DFT results

| compound | space group | theory | remark | calculated band gap [eV] | experiment |
|---|---|---|---|---|---|
| Ba4OI6 | #186 | HSE06 | - | 5.0 | - |
| Tl2ZrI4Cl2 | C2/m | r2SCAN+rVV10 | - | 2.0 | - |
| NpBaNa2F8 | #119 | r2SCAN+U | - | 2.6 | - |
| Cd4OS3 | #31 | HSE06 | - | 1.8 | - |
| La3Ni7Ru2 | R-3m | r²SCAN | - | 0.0 | - |
| C2O2Cl2 | Pbca | HSE06 | - | 4.2 | - |
| SnCsSe3 | #2 | HSE06 | - | 1.9 | - |
| Ga3Ca3N5 | #2 | HSE06 | - | 2.9 | - |
| K5Br4F | #139 | HSE06 | - | 5.4 | - |
| P2S5 | #15 | HSE06 | - | 2.5 | - |
| ErPbCsCl6 | #149 | r2SCAN+rVV10 | 4f levels left out | 5.0 | - |
| MnCaCs2Br6 | #164 | HSE06 | - | 4.6 | - |
| Mn5RbS8 | #1 | HSE06 | - | 1.0 | - |
| Ac2PmTl3S6 | #12 | HSE06 | 4f levels left out | 2.6 | - |
| CoNiCuO4 | #74 | r2SCAN+U | - | 0.0 | - |
| YAlWO6 | P-31c | HSE06 | - | 4.6 | - |
| CrCeRb2O4 | #164 | HSE06 | - | 0.7 | - |
| α-As2Te3 | - | HSE06 | - | 0.8 | band gap = 1.0 eV (298 K) |
| AuK3H2 | #11 | HSE06 | - | 2.9 | - |
| Cs2Th(AsO4)2 | I41/amd | HSE06 | - | 5.4 | - |
| AlCu2Ac3O9 | #164 | HSE06 | - | 1.8 | - |
| EuCl2F | #15 | HSE06 | - | 1.9 | - |
| HfCu2TeSe2 | #12 | HSE06 | - | 0.8 | - |
| K3IO5 | #129 | HSE06 | - | 3.3 | - |